First-principles data

| formula | space group | system | method | result |
|---|---|---|---|---|
| BaCaFeO₆Sr | F-43m | neutral V_O, 30-atom supercell | r²SCAN | near-Fermi-level density of states (DOS, window half-width ≈ 0.4 eV) 0.296 states/eV per atom; DOS spin polarization near EF -59.51 %; total spin moment per cell 10 μB; highest spin magnetic moment among all atomic sites 2.454 μB |
| NbO₅V | P4/nmm | neutral v_V, 28-atom supercell | PBEsol+SOC | total spin moment per cell 4.999 μB; highest spin magnetic moment among all atomic sites 0.904 μB; maximum absolute local orbital moment 0.003 μB |
| Cu3PS2Se2 | Pmn21 | Sb substituting for Se (site 1 of 2), 1 in 8 | SevenNet-l3i5 (machine-learned potential) | energy of substitution 0.58 eV |
| LaNi₄Sc | F-43m | Zr_Sc, 1/4 substitution | vdW-DF2 | near-Fermi-level density of states (DOS, window half-width ≈ 0.4 eV) 0.770 states/eV per atom |